Simulation summary

GFN1-xTB (tight binding) gives Al6P5As (P-4m2) a bulk modulus B0 of 69 GPa.
DFT-r2SCAN predicts that MgB2GeO6 (R-3) has a bulk modulus B0 of 172 GPa.
DFT-r2SCAN gives D022 NbPd3 (+3.6% [110]/[001] shear strain) an average nearest-neighbor distance ⟨dNN⟩ of 2.755 Å, a shortest center-to-vertex distance in the Pd coordination polyhedron of 2.751 Å and a longest Pd bond length in the first coordination shell of 2.836 Å.
DFT-PBEsol predicts that CaH4O2BrCl (Cm) has an average volume per atom of 17.5 Å3/atom.
PET-OMAD-S+D3(BJ) (machine-learned potential) predicts that BeZn4SeTe4 (R3m) has a bulk modulus B0 of 58 GPa.
DFT-PBEsol predicts that RbCd4P2As (R-3m) (+1.5% biaxial strain in the (0001) plane, other dimensions held) (remark: without LO-TO splitting) has an ω_max(Γ) of 268 cm^-1.
TPSS predicts that LuNiSiN (P4/nmm) has a density of states within about 0.2 eV of the Fermi energy of 0.323 states/eV per atom.
DFT-PBEsol predicts that AlSbO4 (Cmcm) (remark: without LO-TO splitting) has an ω_max(Γ) of 816 cm^-1.
LDA (VWN) predicts that ZrGeO4 (Cmmm) (biaxially strained by -1.5% in the (010) plane) has a calculated Eg of 1.43 eV.
DFT-PBEsol gives MgCd3SeTe3 (Pmm2) (remark: doubtful) an average ε∞ of 7.788 and a static refractive index n(0) averaged over directions of 2.791.
DFT-PBEsol predicts that TaNb2Mn (Immm) (on the lattice of HfNb2Mn) has a lowest optical-branch frequency at the BZ center (negative for an imaginary mode) of 131.8 cm^-1.
MACE-MPA-0 (machine-learned potential) gives Mg2PbSnS4 (Pmm2) a lowest optical-branch frequency at the BZ center (negative for an imaginary mode) of -71.29 cm^-1.
rev-vdW-DF2 gives InGaSSe (P3m1) (biaxially strained by -1.5% in the (0001) plane) an energy relative to the unstrained structure of 3.494 meV per atom and a direction-averaged in-plane stress σip (positive for tension) of -1.375 GPa.
r2SCAN+rVV10 gives HfTi2Ru (P4/mmm) a density of states within about 0.2 eV of the Fermi energy of 1.016 states/eV per atom and an average vF of 3.176 10⁵ m/s.
DSH+SOC gives Rb2LiTlI4 (P2/m) a calculated lowest direct band-gap energy E_dir of 4.925 eV.
HLE17 gives SrRh2As2 (P3_221) a density of states within about 0.4 eV of the Fermi energy of 0.377 states/eV per atom.
r2SCAN+D3(BJ) predicts that AgAlSe2 (P4_2/m) (remark: doubtful: it includes the strain energy of another functional's geometry) has a ΔHf of -0.61 eV per atom.
BEEF-vdW predicts that Rb2BeO2 (I4/mmm) has a bulk modulus B0 of 25 GPa.
DFT-HSE06 gives BaCaBeSb2 (Cmc21) a calculated lowest direct band-gap energy E_dir of 0.842 eV.
DFT-r2SCAN gives CuCoP (F-43m) (remark: without LO-TO splitting) an ω_max(Γ) of 357 cm^-1.
DFT-HSE06 predicts that Mg2Hg2SSe3 (P3m1) (biaxially strained by -3% in the (10-10) plane) has a c lattice constant of 13.36 Å, a calculated density of 5.688 g cm⁻³, an average nearest-neighbor distance ⟨dNN⟩ of 2.541 Å, a shortest center-to-vertex distance in the S coordination polyhedron of 2.432 Å, a longest S bond length in the first coordination shell of 2.574 Å and a strain perpendicular to the (10-10) plane of 3.192 %.
As measured, unstrained ZnS (4H, P63mc) has a band gap of 3.85 eV. vdW-DF3-opt2 predicts that 4H-ZnS (+1.2% [11-20] uniaxial strain) has a calculated Eg of 1.94 eV.
r2SCAN+rVV10 gives V2Ru3Zn (P4/mmm) a density of states within about 0.4 eV of the Fermi energy of 0.649 states/eV per atom.
SevenNet-0 (machine-learned potential) gives PdNi3Si4 (Amm2) (-2% biaxial strain in the (100) plane) an average volume per atom of 12.3 Å3/atom.